First-principles data

compound  space group  method  remark  energy of mixing from NaPtPS4 and NaPtPO4 in the I4/mcm structure [meV/atom]
Na2Pt2P2S7O  Cm  HSE06  doubtful: it includes the strain energy of another functional's geometry  12.92
Na1 O2 P1 Pt1 S2  #46  PBEsol  doubtful: the cell and its end members may not have kept one structure  15.22